DFT results

[r²SCAN-L] D022 VAl3 [I4/mmm]: average DOS within approximately ±0.2 eV of the Fermi level = 0.236 states/eV per atom, average Fermi velocity = 2.072 10⁵ m/s
[DFT-LDA] GaTi2C [R3m]: average DOS within approximately ±0.2 eV of the Fermi level = 0.335 states/eV per atom, average Fermi velocity = 4.279 10⁵ m/s